DFT results

compound, symmetry, theory, remark, formation enthalpy [eV atom⁻¹]
orthorhombic Zr₃SeS, "Cmcm, #63", rVV10, -, -1.15
cubic BaY₃Pd, "Pm3̄m, #221", TPSS, -, -0.16
Ga5Al3Sb2As6, Amm2, HSE06, -, -0.44
cubic HfCu₄Pt, "F4̄3m, #216", HSE06, -, -0.42
In2Al2N3Sb, C2, r²SCAN, -, -0.37
orthorhombic TiAuZnSn, "Pmmm, #47", PBEsol, -, -0.33
tetragonal LiSrP, "P4/nmm, #129", LDA, -, -1.07
ZrTiN2, Pmmn, LDA, -, -2.12
triclinic CuNb₂S₅O, "P1, #1", r²SCAN, -, -0.95
cubic CdRhPdZn, "F4̄3m, #216", optB88-vdW, -, -0.32
trigonal LaAuMgSb₂, "P3m1, #156", PBEsol, -, -0.69
hexagonal Y₃IrPd₂Al₃, "P6̄2m, #189", SCAN, doubtful: it includes the strain energy of another functional's geometry, -1.05